KNa<sub>2</sub>Zn<sub>2</sub>F<sub>7</sub> (I4/mmm) by r2SCAN shifted to the HSE06 gap => RI (long-wavelength limit) 1.42, optical dielectric constant 2.03, refractive index n (λ = 589 nm) 1.43, long-wavelength Δn 0.005, birefringence (λ = 589 nm) 0.005, Abbe's number 88
RuSbO4 (P21/c) by r2SCAN shifted to the HSE06 gap => RI (long-wavelength limit) 2.57, optical dielectric constant 6.59, refractive index n (λ = 589 nm) 3.13, long-wavelength Δn 0.220, birefringence (λ = 589 nm) 0.287, threshold energy for direct absorption of 1 per micrometer 2.13 eV